Computed values

r²SCAN predicts that Zn-site Mn (Mn_Zn) in zinc telluride in F4̄3m, no. 216 (ground-state configuration in each charge state) (remark: not checked against measurements) has an isotropic principal value of the elastic dipole (positive if it expands the crystal) (charge 0) of 1.9 eV.
r2SCAN+rVV10 gives the reaction Si-C + CH3OH → Si-OCH3 + H-C of one molecule with one Si-C bond in a-SiC:H with 42 at.% H (modeled as Si₄₀C₄₄H₆₀) (one 1.89 Å bond picked as representative, attacked Si with 4 C and leaving C with 2 H + 2 Si at 105°/107°/115° to the bond, molecule alongside, before reacting) (remark: the glass is a bond-switching model) a Bader charge of the attacked Si of 2.75 e, a Bader charge of the leaving C of -1.44 e, a Bader charge of the molecule's O of -1.17 e and a Bader charge of the transferred H of 0.58 e.